Computed values

## LaAlTa2O8 (Cm)
revPBE results
remark: doubtful: it includes the strain energy of another functional's geometry
formation energy: -2.7 eV/atom

## Li4MgHg2Ge (R3m)
PBEsol results
formation energy: -0.3 eV/atom

## CsRbW4O12 (F-43m)
PBE results
remark: doubtful: it includes the strain energy of another functional's geometry
formation energy: -2.1 eV/atom

## Au3Cu5Sn8 (P2/m)
PBEsol results
formation energy: -0.1 eV/atom

## In2CS (R3m)
PET-OMat-S (machine-learned potential) results
formation energy: 0.2 eV/atom

## Zn5S2Se2Te (I-4m2)
SevenNet-l3i5+D3(BJ) (machine-learned potential) results
formation energy: -0.7 eV/atom

## TaNbO5 (Pmc2_1)
r2SCAN results
formation energy: -3.0 eV/atom

## NaLiNb2O6 (C2/c)
r2SCAN results
formation energy: -2.7 eV/atom

## Sb3Al3P2As4 (Cm)
MACE-MPA-0 (machine-learned potential) results
formation energy: -0.1 eV/atom

## PbAl2SnO6 (R3)
LDA results
remark: doubtful: it includes the strain energy of another functional's geometry
formation energy: -2.5 eV/atom

## SnSi (P6_3mc)
PET-OMAD-S (machine-learned potential) results
formation energy: 0.1 eV/atom

## In3Al2P5 (R3m)
PBEsol results
formation energy: -0.3 eV/atom